Computed values

Q: What does DFT-r2SCAN give for the point defect O_i⁰ in LiAlPb2O6 (No. 146) (calculated in a cell of 40 atoms)?
A: The maximum host-atom displacement is 0.873 Å.

Task: estimate the DFT-r2SCAN result for the point defect Al_i⁰ in Sc2CoAl8 (No. 123) (calculated in a cell of 33 atoms).
Answer: maximum host-atom displacement 0.153 Å

Q: What does DFT-r2SCAN give for the point defect Au_i⁰ in AuSbTe2 (No. 65) (calculated in a cell of 32 atoms)?
A: The maximum host-atom displacement is 0.293 Å.

Task: estimate the DFT-r2SCAN result for a neutral O interstitial in GaTaO4 (Pnc2) (24-atom cell).
Answer: maximum host-atom displacement 0.996 Å

Q: What does DFT-r2SCAN give for the point defect O_i⁰ in HgZn2SSe2 (No. 6) (calculated in a cell of 24 atoms)?
A: The maximum host-atom displacement is 0.821 Å.

Task: estimate the DFT-r2SCAN result for the point defect H_i⁰ in ordered Hf0.8Zr0.2C (No. 139) (calculated in a cell of 50 atoms).
Answer: maximum host-atom displacement 0.093 Å

Task: estimate the DFT-r2SCAN result for the point defect H_i⁰ in Zr5Cu3 (No. 123) (calculated in a cell of 32 atoms) (remark: doubtful: the cells may differ in a second way, such as a distortion that only some of them made, so their differences needn't come from the stated change).
Answer: maximum host-atom displacement 0.298 Å

Task: estimate the DFT-r2SCAN result for a neutral Pt vacancy in CaPt3B (P-6m2) (30-atom cell).
Answer: maximum host-atom displacement 0.107 Å

Task: estimate the DFT-r2SCAN result for the point defect H_i⁰ in YSc2PtGa3Ge2 (No. 38) (calculated in a cell of 36 atoms).
Answer: maximum host-atom displacement 0.098 Å

Q: What does DFT-r2SCAN give for the point defect Bi_i⁰ in NiBi2O6 (No. 58) (calculated in a cell of 36 atoms)?
A: The maximum host-atom displacement is 0.963 Å.

Task: estimate the DFT-r2SCAN result for a neutral Ne interstitial in BaNi3Zn2 (P6/mmm) (36-atom cell).
Answer: maximum host-atom displacement 1.274 Å

Q: What does DFT-r2SCAN give for a neutral Al interstitial in Ca4Al3Si (Pmm2) (32-atom cell)?
A: The maximum host-atom displacement is 0.355 Å.

Q: What does DFT-r2SCAN give for the point defect O_i⁰ in Li4ZnN2 (No. 166) (calculated in a cell of 28 atoms)?
A: The maximum host-atom displacement is 0.509 Å.

Q: What does DFT-r2SCAN give for the point defect In_i⁰ in Pd8In2Bi (No. 123) (calculated in a cell of 33 atoms)?
A: The maximum host-atom displacement is 0.278 Å.

Task: estimate the DFT-r2SCAN result for the point defect O_i⁰ in Sr2TiGaO6 (No. 225) (calculated in a cell of 30 atoms).
Answer: maximum host-atom displacement 0.356 Å

Q: What does DFT-r2SCAN give for a neutral H interstitial in V3C2 (R-3c) (40-atom cell)?
A: The maximum host-atom displacement is 0.061 Å.

Task: estimate the DFT-r2SCAN result for the point defect F_i⁰ in ordered Hg0.25Zn0.75Te (No. 25) (calculated in a cell of 32 atoms).
Answer: maximum host-atom displacement 0.460 Å

Task: estimate the DFT-r2SCAN result for the point defect H_i⁰ in ordered Zr0.625Ti0.375N (No. 10) (calculated in a cell of 32 atoms).
Answer: maximum host-atom displacement 0.139 Å

Q: What does DFT-r2SCAN give for the point defect Sr_i⁰ in BaSr2Hf3O9 (No. 123) (calculated in a cell of 30 atoms)?
A: The maximum host-atom displacement is 1.444 Å.

Task: estimate the DFT-r2SCAN result for the point defect C_i⁰ in V3C (No. 59) (calculated in a cell of 32 atoms).
Answer: maximum host-atom displacement 0.287 Å

Task: estimate the DFT-r2SCAN result for the point defect Ir_V⁰ in Y2VIr3 (No. 166) (calculated in a cell of 24 atoms).
Answer: maximum host-atom displacement 0.115 Å

Q: What does DFT-r2SCAN give for the point defect Mg_i⁰ in Mg2Cd3ZnSe6 (No. 8) (calculated in a cell of 36 atoms)?
A: The maximum host-atom displacement is 2.822 Å.

Task: estimate the DFT-r2SCAN result for the point defect Ge_i⁰ in Ca2PdCu4Ge3 (No. 115) (calculated in a cell of 30 atoms).
Answer: maximum host-atom displacement 1.494 Å

Q: What does DFT-r2SCAN give for the point defect Cu_i⁰ in ordered In0.6Ga0.4P (No. 44) (calculated in a cell of 30 atoms)?
A: The maximum host-atom displacement is 0.081 Å.